Calculated properties

Q: What does ωB97X-D3(BJ) give for the entrance-channel complex of the gas-phase Sc(OH)Cl2 + H2O → Sc(OH)2Cl + HCl protolysis (S = 0)?
A: The r(Sc–Cl) of the scissile bond is 2.33 Å, the scandium-chlorine bond order from Mayer analysis for the bond that the reaction breaks is 0.94, the r(H–O) of the scissile bond is 0.97 Å, the hydrogen-oxygen bond order from Mayer analysis for the bond that the reaction breaks is 0.94, the Sc–O separation for the bond created by the reaction is 2.21 Å and the Mayer bond order of the Sc–O bond formed in the reaction is 0.35.